Compound  Space group  System  Method  Remark  Result
quartz (SiO₂)  P3₂21  Zr-O pair (Zr_{Si}–Oᵢ), charge 0, C1 symmetry  PBEsol at r²SCAN's lattice  -  O–O bond length at the defect 1.536 Å
Ir(CH₂CHCH₂)₃/SiCl₄/H₂ thermal ALD process for IrSi on Si-terminated IrSi(011) (b < a < c)  -  doses: 10 Pa for 2 s then 100 Pa for 10 s then 100 Pa for 10 s, with 5 s purges  a mean-field microkinetic model on rev-vdW-DF2 (worse than guessing on published processes)  this model missed its lab check; growth from the precursor alone may be false; the model has no sink for the precursor's carbon, so any that stays limits growth; self-limited growth, off the film's composition, with solid C favoured; not yet steady  net Ir atom uptake per ALD cycle at 200 °C 0.18 atoms/nm²; net Si atom uptake per ALD cycle at 200 °C 0.0054 atoms/nm²
the reaction Si(CH3)(N(C(CH3)(NCH3))(CH3))* → SiN(C(CH3)(NCH3))(CH3)* + CH3* on Ru(0001)  -  -  rev-vdW-DF2  not checked against measurements  ΔE_rxn (species adsorbed separately) 0.28 eV
tetragonal (P42/nmc) HfO2 with Ba on 9.38% of the cation sites and compensating vacancies on 4.69% of the O sites  -  stress-free, one quasi-random Hf29Ba3O61 cell  r²SCAN+rVV10  not checked against measurements; the tetragonal cell is distorted, and is tetragonal only on average  computed bandgap (counting any defect levels) 4.65 eV
gas-phase dissociative ionization e⁻ + Sb(OMe) → Sb + OCH3⁺ (rearranged) + 2 e⁻  -  -  B2GP-PLYP-D3(BJ)//ωB97X-D3(BJ)  not checked against measurements  thermochemical onset at 0 K 9.69 eV
CO* → C* + O* on Al/Ni-terminated NiAl(110)  -  -  harmonic transition-state theory on rev-vdW-DF2  this method missed its lab check on barriers  decadic logarithm of the forward rate coefficient in s⁻¹ at 200 °C -4.3; decadic logarithm of the forward rate coefficient in s⁻¹ at 300 °C -1.5; decadic logarithm of the forward rate coefficient in s⁻¹ at 400 °C 0.4; log10 of the backward rate constant in site⁻¹ s⁻¹ at 300 °C and unit coverages -2.6; log10 of the reactive uptake coefficient per gas-surface collision at T = 300 °C -6.4
Rh(111) (clean surface)  -  ordered monolayer of the phosphonic acid C12H27O3P (R-PO(OH)2 → RPO3H* + ½ H2, R = dodecyl)  r²SCAN+rVV10 on rev-vdW-DF2 geometries  this kind of calculation missed its lab check  most stable coverage by energy per molecule (among 3.22, 4.02 and 4.6) 4.02 molecules/nm²
the reaction Ta(CH3O)* → Ta* + CH3O* on Si-terminated TaSi2(10-12)  -  -  harmonic transition-state theory on RPBE//rev-vdW-DF2  the saddle has no imaginary mode on a rigid slab; the barrier may be too low, as DFT didn't follow the whole path  decadic logarithm of the forward rate coefficient in s⁻¹ at 200 °C -10.8; decadic logarithm of the forward rate coefficient in s⁻¹ at 300 °C -6.9; decadic logarithm of the forward rate coefficient in s⁻¹ at 400 °C -4.1; log10 of the backward rate constant in site⁻¹ s⁻¹ at 300 °C and unit coverages 6.7
nitrided SiO₂ film on a 4H-SiC(112̄0) substrate  -  Si atom (bonded to 3 O at 1.61 to 1.65 Å and 1 C at 1.91 Å; 0.7 Å into the amorphous SiO2 from the interface) in a stack  r²SCAN ΔSCF on HSE06 geometries  atoms' shifts narrowly missed their lab check; one small model of the interface; the frozen core made Si's shifts 12% too large in test molecules; includes this model's interface dipole  Si 2p core-level shift with respect to the mean binding energy in the 4H-SiC interior 1.99 eV
gas-phase CO elimination from RuF(CO)₄⁻ yielding RuF(CO)₃⁻  -  -  ωB97M-V//ωB97X-D3(BJ)  not checked against measurements  reaction energy for dissociation at 0 K 0.91 eV
a-Ga-Zn-O (cation ratio Ga:Zn = 5:1)  -  interstitial H (charge -1; with two electrons trapped on metals)  r²SCAN  not checked against measurements; a learned potential made the glass; without the cell's charged background, about 0.2 eV higher per unit of positive charge; with the core hole its sign may differ; some sites may ionize in a larger cell; some sites include a lasting rearrangement of the glass; most sites are probably less stable than at charge +1  site-averaged initial-state chemical shift of the O 1s binding energy (mean for O up to 4 Å from the defect, OH groups excluded, relative to their own defect-free values, 8 defect sites) -0.08 eV; defect-induced change in the average initial-state 1s binding energy of the same non-hydroxyl oxygen atoms within 4 Å of the defect (minimum across 8 sites) -0.33 eV; ΔBE(O 1s) (initial state, with defect minus without for the same atoms, mean over non-OH O at r ≤ 4 Å from the defect, max over 8 sites) 0.15 eV
two-atom system of uncharged Cs and Bi in free space  -  lowest electronic state found, spin-unrestricted  scalar-relativistic Hartree-Fock  unlike r2SCAN's  N_α − N_β at R = 0.7 Å 4; N_α − N_β at R = 0.8 Å 6; N_α − N_β at R = 2.6 Å 2
reaction FCO(g) + e⁻ → CO(g) + F⁻(g)  -  -  B2GP-PLYP-D3(BJ)//ωB97X-D3(BJ)  not checked against measurements  thermochemical onset at 0 K -1.85 eV
C  Fd3̄m  Nb substitutional (NbC)  r²SCAN  -  shortest Nb–C bond length, q = +1 1.83 Å; off-center displacement of Nb (charge state +1) 0.52 Å; shortest Nb–C bond length, q = 0 1.85 Å; off-center displacement of Nb (charge state 0) 0.10 Å; shortest Nb–C bond length, q = -1 1.87 Å; off-center displacement of Nb (charge state -1) 0.02 Å
amorphous In-Ga-Zn-O (In:Ga:Zn = 3:1:1)  -  O atom (neighbours Ga at 1.85 Å (which has 4 O), In at 2.10 Å (5 O), In at 2.19 Å (6 O)), defect-free, quenched sample 2, 1 eV broadening, energy scale calibrated to ZnO's measured peak  r²SCAN with a full core hole  such values missed their lab check; a learned potential made the glass  O K-edge absorption threshold (taken at a cross-section of 0.25 Mb) 532.02 eV; O K-edge XAS centroid (528–548 eV) 538.21 eV; O K-edge XAS peak position (1st of 2 peaks) 533.8 eV; energy of the 2nd of 2 peaks in the O K-edge XANES 537.5 eV
Si₀.₅Ge₀.₅(100)(2×1) with one Cl per dimer atom, after Cl-to-F exchange of 0.8 Cl/nm²  -  removal of one surface atom as SiF(g), 1.23 nm² cell  HSE06//r²SCAN+rVV10  not checked against measurements; an upper bound; one random arrangement of the alloy  removal energy at the easiest site found, with any ligands taken from the surface 5.45 eV
Al3Sc  Pm-3m  C trapped at a vacancy of Al, C next to 3 Al and 2 Sc, including the vacancy's formation, C taken from diamond, removed Al referred to the pure element  r²SCAN  not checked against measurements  solution energy without ZPE correction 2.36 eV
lanthanum aluminum germanide (LaAl₂Ge₂)  P3̄m1  r2SCAN structure  LAK  -  mean Fermi velocity v_F 7.28 ×10⁵ m/s
Mg and Ta co-doped wurtzite GaN (4.17% and 2.08% of cation sites, respectively)  -  stress-free, one quasi-random Ga45Mg2TaN48 cell  GGA-PBEsol  not checked against measurements  thickness-mode electromechanical coupling coefficient kt² 1.8 %
Ta(C₂H₄)F₄(a) → TaF₄(a) + C₂H₄(a) at the Al-terminated Al₃Ta(110) surface  -  -  harmonic transition-state theory on rev-vdW-DF2  this method missed its lab check on barriers  decadic logarithm of the forward rate coefficient in s⁻¹ at 200 °C 4.2; decadic logarithm of the forward rate coefficient in s⁻¹ at 300 °C 6.0; decadic logarithm of the forward rate coefficient in s⁻¹ at 400 °C 7.2; log10 of the backward rate constant in site⁻¹ s⁻¹ at 300 °C and unit coverages 8.3
two-atom system of uncharged S and Ni in free space  -  lowest electronic state found, positive if the Ni end is positive  scalar-relativistic r²SCAN  -  dipole moment at a separation of 0.2 Å -1.16 D; dipole moment at a separation of 0.25 Å -5.33 D; dipole moment at a separation of 0.3 Å -3.56 D; dipole moment at a separation of 0.35 Å -0.52 D; dipole moment at a separation of 0.4 Å -0.61 D; dipole moment at a separation of 0.45 Å -0.28 D
Si_3≡Si• centre near the interface of SiO₂ on Si₀.₇₅Ge₀.₂₅(001) strained to Si  -  0.8 Å into the Si0.75Ge0.25 from interface 2, total charge 0, reaction: Si• + H2O → Si-OH + H  LC-ωPBE  one path at one site in one model; the bonds that change differ from those named; the released atom ends up bonded, not free; not checked against measurements  apparent activation energy relative to the separated neutral dangling bond and gas-phase H₂O 1.27 eV; formation energy of the final state from the neutral dangling bond and gas-phase H₂O 0.23 eV
S replacing Ru at the coincidence heterointerface of RuAl(110) and the N-terminated (111) face of TiN  -  one solute atom per 1.64 nm², matched at 13:21 surface cells, rotated by 11.3°, TiN strained by 1.7% and -1.2%  RPBE  not checked against measurements; an idealized interface, with no sites tried inside the TiN  solute binding energy at the most stable site relative to a substitutional site in bulk RuAl, negative if bound -1.48 eV
niobium cobalt phosphide (Nb₄CoP)  P4/mcc  r2SCAN structure  LAK  -  mean Fermi velocity v_F 2.48 ×10⁵ m/s